Calculated properties

SevenNet-0 (machine-learned potential) gives V2NbGa2 in P4/mbm (-1.6% uniaxial strain along [110]) (remark: doubtful: it relaxed to a cell whose proportions differ from the given one's by over 8%) an average volume per atom of 15.2 Å³ per atom.
PBEsol predicts that KFr3Br4 in Cmmm (-3% uniaxial deformation along [010]) has an effective mass of electrons of 0.33 m₀.
optB88-vdW predicts that Ca4BaTe3Se2 in Cm (under biaxial strain of -1.2% in the (010) plane) has a theoretical band-gap energy of 1.83 eV.
PET-OMat-S (machine-learned potential) gives CoFeZrSi in P4222 a ΔH_f of -0.34 eV per atom.
GAM gives AlIn2N2As in P3m1 (+2% (0001) biaxial strain, out-of-plane dimension fixed) an average in-plane stress (σ_xx + σ_yy)/2 (tensile > 0) of 3.263 GPa.
r²SCAN gives Ga2Cu4HfSc in P4/mmm a DOS within ~0.2 eV of E_F of 0.549 states/eV per atom.
r²SCAN predicts that Ru2LaSrSi2 in P4mm has a DOS within ~0.2 eV of E_F of 0.620 states/eV per atom.
PET-OMat-S (machine-learned potential) gives Zn5HgS4Te2 in R3 a G_VRH of 23.99 GPa, a Young's modulus E in the Hill approximation of 62.80 GPa, a C11 of 90.05 GPa, a C12 of 41.82 GPa, a C13 of 31.39 GPa and a C33 of 104.0 GPa.
r²SCAN predicts that Ti7HfN8O4 in Imm2 has an average volume per atom of 14.5 Å³ per atom.
PBEsol predicts that AlCd2AgSe4 in Cm (+3% uniaxial deformation along [100]) has a strain-induced change in total energy of 3.007 meV per atom and a uniaxial tensile stress (negative in compression) of 1.304 GPa.
SevenNet-0 (machine-learned potential) gives GaPt2Sc3 in Immm a ΔH_f of -1.08 eV per atom.
HSE06 gives Pd9Fe7 in I4/mmm (under biaxial strain of +0.5% in the (110) plane) (remark: not the ground state) a net magnetic moment μ of 0.26 Bohr magnetons per atom.